Q: What does hybrid DFT (HSE06) give for tetragonal CaMnRhP2 (No. 119)?
A: The lowest q = 0 optical phonon frequency ν_opt (minus sign if imaginary) is 182.1 1/cm.

Task: estimate the DFT (r2SCAN) result for PdIn2 (R-3m) (on the lattice of AgIn2).
Answer: lowest q = 0 optical phonon frequency ν_opt (minus sign if imaginary) 45.11 1/cm

Task: estimate the hybrid DFT (HSE06) result for trigonal GeTe2 (No. 164).
Answer: lowest q = 0 optical phonon frequency ν_opt (minus sign if imaginary) 113.1 1/cm

Task: estimate the DFT (PBEsol) result for tetragonal MgTe (No. 136).
Answer: lowest q = 0 optical phonon frequency ν_opt (minus sign if imaginary) 12.30 1/cm, κ_l,avg (300 K) 3.193 W/m·K, phonon thermal conductivity perpendicular to the c-axis at 300 K 2.933 W/m·K, c-axis phonon thermal conductivity κ_ph at T = 300 K 3.713 W/m·K and average lattice thermal conductivity of the isotopically pure crystal at 300 K 3.248 W/m·K

Task: estimate the SevenNet-0 (machine-learned potential) result for tetragonal ZrTiPd2Cu2In2 (No. 115).
Answer: lowest q = 0 optical phonon frequency ν_opt (minus sign if imaginary) -43.96 1/cm

Q: What does DFT (PBEsol) give for CaZn2In (P4/mmm) (on the lattice of CaAu2In)?
A: The lowest q = 0 optical phonon frequency ν_opt (minus sign if imaginary) is 34.88 1/cm.

Task: estimate the DFT (r2SCAN) result for Cd2Hg3S5 (R3m).
Answer: lowest q = 0 optical phonon frequency ν_opt (minus sign if imaginary) 18.83 1/cm, κ_l,avg (300 K) 1.191 W/m·K, phonon thermal conductivity perpendicular to the c-axis at 300 K 1.384 W/m·K and average lattice thermal conductivity of the isotopically pure crystal at 300 K 1.201 W/m·K

Q: What does PET-OMat-S+D3(BJ) (machine-learned potential) give for orthorhombic Sr2ZnSbAs (No. 36)?
A: The lowest q = 0 optical phonon frequency ν_opt (minus sign if imaginary) is 39.20 1/cm, the κ_l,avg (300 K) is 1.258 W/m·K and the average lattice thermal conductivity of the isotopically pure crystal at 300 K is 1.265 W/m·K.

Task: estimate the DFT (PBEsol) result for rhombohedral Cd2Sn2S3Se (No. 160).
Answer: lowest q = 0 optical phonon frequency ν_opt (minus sign if imaginary) 54.14 1/cm

Task: estimate the hybrid DFT (HSE06) result for C49 TiSi2.
Answer: lowest q = 0 optical phonon frequency ν_opt (minus sign if imaginary) 199.0 1/cm

Q: What does hybrid DFT (HSE06) give for orthorhombic Mg2Pd2Al (No. 71) (uniaxial strain ∥ [001]: +1.5%)?
A: The lowest q = 0 optical phonon frequency ν_opt (minus sign if imaginary) is 78.36 1/cm.

Task: estimate the DFT (PBEsol) result for MgGa2Se2Te2 (C2) (+1% biaxial strain in the (100) plane).
Answer: lowest q = 0 optical phonon frequency ν_opt (minus sign if imaginary) 58.02 1/cm, average ε_∞ 8.099 and polarization-averaged long-wavelength refractive index 2.846

Task: estimate the hybrid DFT (HSE06) result for ε-FeSi-type NiSi ((001) biaxial strain, ε_∥ = -3%, ε_⊥ = 0).
Answer: lowest q = 0 optical phonon frequency ν_opt (minus sign if imaginary) 94.84 1/cm

Task: estimate the PET-MAD-S 1.6 (machine-learned potential) result for Mo2CSi (Pmm2).
Answer: lowest q = 0 optical phonon frequency ν_opt (minus sign if imaginary) 134.8 1/cm

Q: What does DFT (r2SCAN) give for orthorhombic Cd2Zn3S3Se2 (No. 44) ((010) in-plane biaxial strain of +1%)?
A: The lowest q = 0 optical phonon frequency ν_opt (minus sign if imaginary) is 42.90 1/cm, the average ε_∞ is 5.906 and the polarization-averaged long-wavelength refractive index is 2.430.

Task: estimate the hybrid DFT (HSE06) result for Ca3Ta2O8 (R-3m).
Answer: lowest q = 0 optical phonon frequency ν_opt (minus sign if imaginary) -59.34 1/cm

Task: estimate the rVV10 result for hexagonal SnWS2Te2 (No. 187).
Answer: lowest q = 0 optical phonon frequency ν_opt (minus sign if imaginary) -48.19 1/cm

Q: What does PET-OMat-S (machine-learned potential) give for rhombohedral Mn2YBiO6 (No. 146)?
A: The lowest q = 0 optical phonon frequency ν_opt (minus sign if imaginary) is 116.5 1/cm.

Q: What does DFT (PBEsol) give for LaAg2Al2 (I4/mmm) (at 6 GPa)?
A: The lowest q = 0 optical phonon frequency ν_opt (minus sign if imaginary) is 68.11 1/cm.

Q: What does PET-MAD-S 1.6 (machine-learned potential) give for rhombohedral Ta2W3Ti2 (No. 166)?
A: The lowest q = 0 optical phonon frequency ν_opt (minus sign if imaginary) is 92.53 1/cm.

Q: What does DFT (PBEsol) give for monoclinic Ga2SSe2 (No. 8)?
A: The lowest q = 0 optical phonon frequency ν_opt (minus sign if imaginary) is 43.66 1/cm.

Q: What does PET-OMAD-S (machine-learned potential) give for rhombohedral MgGeN2 (No. 166)?
A: The lowest q = 0 optical phonon frequency ν_opt (minus sign if imaginary) is 212.7 1/cm, the κ_l,avg (300 K) is 20.06 W/m·K, the phonon thermal conductivity perpendicular to the c-axis at 300 K is 22.19 W/m·K, the c-axis phonon thermal conductivity κ_ph at T = 300 K is 15.79 W/m·K and the average lattice thermal conductivity of the isotopically pure crystal at 300 K is 21.23 W/m·K.

Q: What does DFT (PBEsol) give for rhombohedral Ba2BiTaO6 (No. 148)?
A: The lowest q = 0 optical phonon frequency ν_opt (minus sign if imaginary) is 16.65 1/cm.

Q: What does DFT (PBEsol) give for cubic ScZn5 (No. 216) (fixed ScCu5 cell)?
A: The lowest q = 0 optical phonon frequency ν_opt (minus sign if imaginary) is 86.09 1/cm.

Q: What does optPBE-vdW give for tetragonal PbSe2 (No. 140)?
A: The lowest q = 0 optical phonon frequency ν_opt (minus sign if imaginary) is -27.92 1/cm.

Q: What does hybrid DFT (HSE06) give for tetragonal AgZn2GaSe4 (No. 121) (uniaxial strain ∥ [110]: +2.4%)?
A: The lowest q = 0 optical phonon frequency ν_opt (minus sign if imaginary) is 48.56 1/cm.

Q: What does DFT (r2SCAN) give for monoclinic NaIn2GaBr4 (No. 10) (fixed NaIn2GaI4 cell)?
A: The lowest q = 0 optical phonon frequency ν_opt (minus sign if imaginary) is -55.93 1/cm, the average ε_∞ is 4.145 and the polarization-averaged long-wavelength refractive index is 2.036.

Q: What does SevenNet-0 (machine-learned potential) give for Cu3Au-type HfPt3 ((001) biaxial strain, ε_∥ = -2.25%, ε_⊥ = 0)?
A: The lowest q = 0 optical phonon frequency ν_opt (minus sign if imaginary) is 55.50 1/cm.

Q: What does PET-MAD-S 1.6 (machine-learned potential) give for monoclinic CaP2O6 (No. 12)?
A: The lowest q = 0 optical phonon frequency ν_opt (minus sign if imaginary) is -525.7 1/cm.

Q: What does hybrid DFT (HSE06) give for chalcopyrite MgSiAs2 ((001) in-plane biaxial strain of +1.5%)?
A: The lowest q = 0 optical phonon frequency ν_opt (minus sign if imaginary) is 86.14 1/cm.

Task: estimate the PET-OMat-S (machine-learned potential) result for Ti2BN (Cmcm) (+0.75% shear strain between [100] and [010]).
Answer: lowest q = 0 optical phonon frequency ν_opt (minus sign if imaginary) 179.8 1/cm

Task: estimate the DFT (PBEsol) result for rhombohedral MgGeS2 (No. 166).
Answer: lowest q = 0 optical phonon frequency ν_opt (minus sign if imaginary) 73.19 1/cm